Calculated properties

When NbGe2 (space group #139) (at 3 GPa) is calculated with PET-OMAD-S (machine-learned potential), the lowest q = 0 optical phonon frequency ν_opt (minus sign if imaginary) is 167.9 cm⁻¹.
We ran r2SCAN meta-GGA on Rh5Ti3 (space group #55) (+1.12% shear strain between [100] and [001]) and found that its average distance from each atom to its closest neighbor is 2.556 angstrom, its minimum first-shell distance around Rh is 2.518 angstrom and its first-shell Rh bond distance (max.) is 2.995 angstrom.
When hcp Zn (+2% uniaxial strain along [0001]) is calculated with DFT (PBEsol) (remark: without LO-TO splitting), the top zone-centre optical mode is 128 cm⁻¹. As measured, unstrained Zn (hcp, P63/mmc) has a highest zone-centre phonon of 4.57 THz (80 K, Γ3+ mode).
We ran WC on Cu3Ni (space group #221) (on the lattice of PtCu3) and found that its average electron speed at the Fermi level is 3.946 10⁵ m/s and its largest atomic spin magnetic moment is 0.000 μ_B.
When BiFeS3 (space group R3m) (at 4 GPa) is calculated with DFT (PBEsol), the volume change is -9.716 %.
When BiGaCu6 (space group #25) is calculated with revTPSS (remark: doubtful: it includes the strain energy of another functional's geometry), the ΔE_f is 0.04 eV atom⁻¹.
We ran PET-OMat-S+D3(BJ) (machine-learned potential) on ordered WSe1.75Te0.25 (space group #6) (+1.6% biaxial strain in the (001) plane, other dimensions held) and found that its energy difference ΔE with respect to the unstrained lattice is 6.864 meV per atom and its direction-averaged in-plane stress σ_ip (positive for tension) is 3.244 GPa.
We ran DFT (PBE) on HoCoPdSn3 (space group Pbcm) and found that its a-axis length is 13.15 angstrom, its unit-cell parameter b is 6.327 angstrom and its c is 6.066 angstrom.
We ran SevenNet-l3i5 (machine-learned potential) on HfZr3Se8 (space group Pmmm) and found that its cell volume per atom is 23.6 Å³ per atom.
We ran r2SCAN+rVV10 on TaTiSe2Te2 (space group #187) and found that its density of states N(E) averaged over approximately E_F ± 0.2 eV is 0.566 states/eV per atom.
When AgInBr2 (space group #160) is calculated with DFT (PBEsol) (remark: doubtful), the hole conductivity effective mass (directional harmonic mean) is 0.972 m₀.
When cubic perovskite MoBaO3 (space group #221) (+3% biaxial strain in the (110) plane) is calculated with DFT (PBE), the density of states N(E) averaged over approximately E_F ± 0.2 eV is 0.426 states/eV per atom, the energy difference ΔE with respect to the unstrained lattice is 20.63 meV per atom and the direction-averaged in-plane stress σ_ip (positive for tension) is 8.046 GPa.
We ran DFT (PBE) on Rb2TaNbO6 (space group Fm-3m) and found that its compression modulus is 177 GPa.
We ran SCAN on a nanosheet of In2Te3 (on the lattice of Sb2Te3) and found that its theoretical direct gap E_g,dir is 1.131 eV.
We ran DFT (PBE) on MgCdS2 (space group P3m1) (remark: without LO-TO splitting) and found that its top zone-centre optical mode is 314 cm⁻¹.
When ordered In0.5Sc0.5N (space group #156) (at 9 GPa) is calculated with MACE-MPA-0 (machine-learned potential), the cell volume per atom is 13.5 Å³ per atom.
We ran PET-OMat-S (machine-learned potential) on SmS (space group #225) (+1% uniaxial strain along [110]) and found that its energy difference ΔE with respect to the unstrained lattice is 0.154 meV per atom and its uniaxial tensile stress (negative in compression) is 0.251 GPa.
We ran WC on SbBN2 (space group #156) and found that its density of states N(E) averaged over approximately E_F ± 0.2 eV is 0.232 states/eV per atom and its average electron speed at the Fermi level is 4.479 10⁵ m/s.
We ran DFT-LDA on InSc4YN6 (space group #8) and found that its hole conductivity effective mass (directional harmonic mean) is 0.406 m₀.
When beta-NaBH4 (space group #137) (started as P42/nmc) is calculated with GLLB-SC, the theoretical direct gap E_g,dir is 10.38 eV.
We ran rev-vdW-DF2 on CrSSe (space group #156) (+0.5% biaxial strain in the (0001) plane) and found that its ε_zz (z normal to the (0001) plane) is -0.486 %.
We ran DFT-LDA on Ti2N2IBr (space group #25) and found that its lowest q = 0 optical phonon frequency ν_opt (minus sign if imaginary) is 62.93 cm⁻¹.
We ran revTPSS on NbTi3O8 (space group C2/m) and found that its largest atomic spin magnetic moment is 0.211 μ_B.
We ran DFT (PBEsol) on PtHfSi4 (space group #38) (on the lattice of TiPtSi4) and found that its density of states N(E) averaged over approximately E_F ± 0.2 eV is 0.440 states/eV per atom.